Computed values

compound  case  theory  remark  result
(101)-oriented alpha-cristobalite SiO2 with 4.9 Q3 Si-OH surface sites per nm²  band of the bend of OH bonded to Si (mixed with the Si-O stretch of OH bonded to Si; motion of the slab's own bonds; 5 modes per cell) at the reacting site after the step O-SiMe3* + Si2Cl6 → O-Si(SiCl3)Cl2* + SiMe3Cl (earlier: SiMe3(NMe2) binds at O-H and loses NMe2 as HNMe2; SiCl3 = trichlorosilyl), slab model with a cell area of 1.6 nm²  r²SCAN+rVV10  not checked against measurements; the product may have lower forms  infrared intensity (per cell, field normal to the surface) 300 km/mol
monoclinic HfO2(-111), initially bare, with O replaced by 2 F at 0.8 per nm²  recoil ejection of F from the surface, 7.889 eV F recoil perpendicular to and away from the surface, outermost site, 3 F–Hf surface bonds, cell area 1.31 nm², 0 K, one run  r²SCAN molecular dynamics  -  magnetic moment within the F's atomic spheres (at 6.15 fs) 0.00 μB; magnetic moment within the F's atomic spheres (at 12.93 fs) 0.00 μB; magnetic moment within the F's atomic spheres (at 19.24 fs) 0.00 μB; magnetic moment within the F's atomic spheres (at 27.68 fs) 0.00 μB; magnetic moment within the F's atomic spheres (at 37.01 fs) 0.00 μB; magnetic moment within the F's atomic spheres (at 45.41 fs) 0.00 μB